Within r2SCAN+rVV10 on rescaled r2SCAN geometries, interstitial P in Rh (Fm-3m) (under 1 bar each of PH3 and H2, if no compound forms) (remark: not checked against measurements) is found to have a log₁₀ c_eq (dissolved P atoms per host atom, T = 100 °C) of -8.3, a log₁₀ c_eq (dissolved P atoms per host atom, T = 400 °C) of -4.5 and a log₁₀ c_eq (dissolved P atoms per host atom, T = 800 °C) of -2.5.

Within r2SCAN+rVV10 on rescaled r2SCAN geometries, interstitial P in Mo (Im-3m) (under 1 bar each of PH3 and H2, if no compound forms) (remark: not checked against measurements) is found to have a log₁₀ c_eq (dissolved P atoms per host atom, T = 100 °C) of -50.1, a log₁₀ c_eq (dissolved P atoms per host atom, T = 400 °C) of -27.4 and a log₁₀ c_eq (dissolved P atoms per host atom, T = 800 °C) of -16.7.

Within r²SCAN, P trapped at a vacancy in Cu (Fm-3m) (vacancies in equilibrium, under 1 bar of P2, if no compound forms) (remark: not checked against measurements; beyond the dilute limit, so only a formal value) is found to have a log₁₀ c_eq (dissolved P atoms per host atom, T = 100 °C) of 7.8, a log₁₀ c_eq (dissolved P atoms per host atom, T = 400 °C) of 2.6 and a log₁₀ c_eq (dissolved P atoms per host atom, T = 800 °C) of 0.2.

The P–vacancy complex in cubic W (Im-3m, no. 229) (exposed to P2 gas at 1 bar, equilibrium vacancy population, compound formation suppressed) was studied in PBEsol on rescaled r2SCAN geometries (remark: not checked against measurements), where its log₁₀ c_eq (dissolved P atoms per host atom, T = 100 °C) equals -2.0, its log₁₀ c_eq (dissolved P atoms per host atom, T = 400 °C) equals -2.8 and its log₁₀ c_eq (dissolved P atoms per host atom, T = 800 °C) equals -3.0.

The P–vacancy complex in cubic Ir (Fm-3m, no. 225) (vacancies in thermal equilibrium, PH3 and H2 partial pressures of 1 bar each, neglecting compound formation) was studied in r²SCAN (remark: not checked against measurements), where its log₁₀ c_eq (dissolved P atoms per host atom, T = 100 °C) equals -13.8, its log₁₀ c_eq (dissolved P atoms per host atom, T = 400 °C) equals -6.5 and its log₁₀ c_eq (dissolved P atoms per host atom, T = 800 °C) equals -3.0.

Within r2SCAN+rVV10 on rescaled r2SCAN geometries, interstitial P in TiSi2 (Fddd) (P takes a site of Si and pushes that atom out, under 1 bar each of PH3 and H2, if no compound forms) (remark: not checked against measurements; a lower, broken-up form of the interstitial isn't counted) is found to have a log₁₀ c_eq (dissolved P atoms per host atom, T = 100 °C) of -25.7, a log₁₀ c_eq (dissolved P atoms per host atom, T = 400 °C) of -13.6 and a log₁₀ c_eq (dissolved P atoms per host atom, T = 800 °C) of -7.8.

A phosphorus interstitial defect in cubic AlIr (Pm-3m, no. 221) (PH3 and H2 partial pressures of 1 bar each, compound formation neglected) was studied in r2SCAN+rVV10 on rescaled r2SCAN geometries (remark: not checked against measurements; the real crystal is probably full of vacancies, unlike this ideal one; the small cell strains the interstitial, raising its energy), where its log₁₀ c_eq (dissolved P atoms per host atom, T = 100 °C) equals -91.1, its log₁₀ c_eq (dissolved P atoms per host atom, T = 400 °C) equals -50.0 and its log₁₀ c_eq (dissolved P atoms per host atom, T = 800 °C) equals -30.8.